DFT results

Mg2CuAl3 [#194] by isotropic Eliashberg theory in r²SCAN -> superconducting temperature by isotropic Eliashberg theory in r2SCAN 0.2 K